DFT results

Be2Zn2Te3S (Cm, no. 8) by DFT-r2SCAN => formation energy -0.6 eV per atom
La2HfZrO7 (Cm, no. 8) by TM => calculated band gap 3.8 eV